First-principles data

Crystal & Method & Remark & Electron barrier [eV] & Hole barrier [eV] \\
\hline
ZrSiO$_4$(110) covered by MgAg(100) & r2SCAN+rVV10 with HSE06 band edges & this method failed a lab check: a barrier's change between two metals on one substrate & 1.15 & 5.34 \\
interface between RuO$_2$ and ZnS(001) & r2SCAN with HSE06 band edges & this method failed a lab check: a barrier's change between two contacts on one III–V crystal; this method failed a lab check: a barrier's change between two nitrides or other such compounds on Si or Ge & 2.23 & 1.13 \\
tetragonal GeO$_2$(100) covered by Ta$_2$Ni(211) & r2SCAN+rVV10 with HSE06 band edges & this method failed a lab check: a barrier's change between two metals on one substrate & -0.215 & 3.97 \\
P63/mmc Lu(0001) on Fm-3m Mg2Ge(111) & r2SCAN+rVV10 with HSE06 band edges & this method failed a lab check: a barrier's change between two metals on one substrate & -0.0955 & 0.517 \\
P42/mnm RuO2(100) on P-3m1 Tm2O2S(0001) & r2SCAN+rVV10 with HSE06 band edges & this method failed a lab check: a barrier's change between two metals on one substrate; 4f levels left out & 2.98 & 1.15 \\
NaH(100) covered by PtSb(10$\bar{1}$0) & r2SCAN+rVV10 with HSE06 band edges & this method failed a lab check: a barrier's change between two metals on one substrate & 3.92 & 0.971 \\
CaGa$_4$O$_7$(110) covered by Ag(111) & r2SCAN+rVV10 with HSE06 band edges & this method failed a lab check: a barrier's change between two metals on one substrate & 1.32 & 3.17 \\
Ga$_2$AsP(100) [zincblende (110)] covered by Ti(10$\bar{1}$0) & r2SCAN+rVV10 with HSE06 band edges & this method failed a lab check: a barrier's change between two metals on one substrate & 0.883 & 0.877 \\